1. [ReO₃(C₄H₅O₆)(H₂O)](aq), distorted octahedral, singlet, ligand bound by 1 alcohol O and 1 carboxyl O, protonated at alcohol O and carboxyl O ×2; ligand, in any protonation state: L-tartrate: B3LYP-D4/C-PCM with no outer waters Re–O bond length to the ligand's alcohol group 1.996 Å, Re-O(carboxy) bond length 2.324 Å, d_min(Re=O) 1.714 Å, longest bond length from Re to oxo 1.724 Å, distance between rhenium and the coordinated water oxygen 2.305 Å